Computed values

TbY4N5 [I4/mmm] by r2SCAN (remark: 4f levels left out) -> energy above hull 0.0 meV/atom, density 6.59 g/cm³
TlIn2Br2Cl [I4/mmm, No. 139] by r²SCAN+rVV10 -> energy above hull 75 meV/atom, cohesive energy 2.82 eV/atom, density 5.11 g/cm³, formation energy with spin-orbit coupling -0.796 eV/atom